TiVGeSi3 (space group C2, no. 5); GGA-PBEsol (remark: without LO-TO splitting); top zone-centre optical mode 436 cm⁻¹
V-Ru-Co compound VRuCo2 (space group P4/mmm, no. 123); r²SCAN (remark: without LO-TO splitting); top zone-centre optical mode 247 cm⁻¹